First-principles data

Calculations on Mn2CrGeN (100) (I4/mcm, no. 140) (7.8 Å film) with DFT-HSE06 yield a net spin moment of 1.6 μ_B/atom.
With HSEsol, we obtain for WMo4Se10 (Cm, no. 8) a calculated E_g of 1.4 eV. In the lab, Mo0.8W0.2Se2 (alloy, P63/mmc) shows a smallest direct gap of 1.55 eV (single crystal, 300 K, A exciton transition energy, exciton binding not added, piezoreflectance).
Calculations on arsenic replacing aluminum in Cu2Sb-type manganese aluminum germanide (1 in 8) with MACE-MPA-0 (machine-learned potential) yield a substitution energy E_sub of 0.7 eV.
Calculations on Zr4NiS8 (100) (C2/m, no. 12) (4.2 Å film) with DFT-HSE06 yield an electron work function of 4.9 eV.
Calculations on Eu2OI2 (Ibam) with DFT-HSE06 yield a calculated maximum gap around the Fermi energy of 1.396 eV, a calculated energy gap between occupied and unoccupied states of 1.396 eV and a largest local spin magnetic moment μ_spin of 6.798 μB.
With DFT-r2SCAN, we obtain for a neutral vacancy on the tantalum sublattice (next to 2 Mo, 2 Ta and 4 W) in Ta5W5Mo2 (C2/m, no. 12) (36-atom cell, from the pure elements) a defect formation enthalpy ΔH_f of 4.1 eV.
Calculations on HfSnGe2O8 (100) (Imm2, no. 44) (9.8 Å film) with HISS yield an E_vac − E_VBM of 8.8 eV.
With HSE03, we obtain for Zr5NbB4C (C2/m, no. 12) a cell volume per atom of 15 Å^3/atom.
With MACE-MPA-0 (machine-learned potential), we obtain for YbNi2As2 (Fmmm, no. 69) a G_H of 44.73 GPa, an aggregate Young's modulus Y (VRH) of 117.2 GPa, a second-order elastic constant C11 of 177.9 GPa, a second-order elastic constant C12 of 34.46 GPa, a second-order elastic constant C13 of 80.99 GPa and a second-order elastic constant C33 of 188.3 GPa.
With DFT (LDA), we obtain for Ni3Te2Se4 (010) (C2/m, no. 12) (7.3 Å film) a density of states within about 0.2 eV of the Fermi energy of 0.578 states/eV per atom.
With DFT-HSE06, we obtain for Zn substituting for Pd (13-fold site) in Pd3Au2Al (Cmmm) (8.33% Zn) a density of states within about 0.4 eV of the Fermi energy of 0.226 states/eV per atom.
Calculations on antimony replacing germanium in Ta2V2GeSi (P4mm, no. 99) (1 in 4) with DFT-r2SCAN yield a substitution energy E_sub of 1.7 eV.
With DFT-PBEsol, we obtain for the (110) surface of YZr4Ru5 (P4/mmm) (4.6 Å film) an electron work function of 4.0 eV.
With AM05, we obtain for RhAg2F8 (100) (C2/m, no. 12) (9.6 Å film) an electron work function of 7.1 eV.
Calculations on Rb2KRhCl6 (10-10) (P-3m1, no. 164) (12.1 Å film) with sX-LDA yield a calculated E_g of 3.8 eV.
With BEEF-vdW, we obtain for Co substituting for Ni (9-fold site) in Yb2Ni12As7 (P-6) (8.33% Co) a density of states within about 0.4 eV of the Fermi energy of 0.622 states/eV per atom.